Computed values

Formula  Space group  Case  Method  Remark  Result
GaO2V  -  thin film exposing the (11-20) face, ca. 8 Å thick, in the ordered crystal's own setting  DFT-HSE06  -  electronic DOS in a window of about ±0.2 eV centered on the Fermi energy 0.192 states/eV per atom
CoNiSi2  Pmc21  (010) surface, 5.8 Å film  DFT-PBEsol  -  electronic DOS in a window of about ±0.2 eV centered on the Fermi energy 0.760 states/eV per atom
trigonal AlCu2 (11-20)  P-3m1, #164  8.2 Å thick film  DFT (LDA)  doubtful  electronic DOS in a window of about ±0.2 eV centered on the Fermi energy 0.387 states/eV per atom
trigonal IrRu2Sc3 (10-10)  P-3m1, #164  11.7 Å thick film  DFT-r2SCAN  -  electronic DOS in a window of about ±0.2 eV centered on the Fermi energy 0.531 states/eV per atom
TiNbMo4Ru2  R-3m  (11-20) surface, 4.4 Å film  HISS  -  electronic DOS in a window of about ±0.2 eV centered on the Fermi energy 0.667 states/eV per atom
cubic BiPtSe (001)  P2_13, #198  12.9 Å thick film  MS-PBEl  -  electronic DOS in a window of about ±0.2 eV centered on the Fermi energy 0.339 states/eV per atom
PtPd5GeSi2  Amm2  -  DFT-r2SCAN  -  electronic DOS in a window of about ±0.2 eV centered on the Fermi energy 0.198 states/eV per atom
tetragonal Hf2Mg2Ti (110)  I4/mmm, #139  4.2 Å thick film  DFT-PBEsol  -  electronic DOS in a window of about ±0.2 eV centered on the Fermi energy 1.214 states/eV per atom
monoclinic Ag2Ba3Sn2 (001)  C2/m, #12  7.8 Å thick film  r2SCAN+SOC  -  electronic DOS in a window of about ±0.2 eV centered on the Fermi energy 0.745 states/eV per atom
tetragonal CoIr2Mo (100)  I4/mmm, #139  3.8 Å thick film  DFT-r2SCAN  -  electronic DOS in a window of about ±0.2 eV centered on the Fermi energy 1.009 states/eV per atom; largest single-site spin moment (m_max) 2.070 μ_B
orthorhombic Au2Zn3 (100)  Fdd2, #43  9.2 Å thick film  DFT-r2SCAN  -  electronic DOS in a window of about ±0.2 eV centered on the Fermi energy 0.299 states/eV per atom
tetragonal CrN5Nb2Ta2  I4mm, #107  -  OFR2  not the ground state  electronic DOS in a window of about ±0.2 eV centered on the Fermi energy 0.409 states/eV per atom; spin polarisation in the vicinity of the Fermi level 6.36 %; largest single-site spin moment (m_max) 2.806 μ_B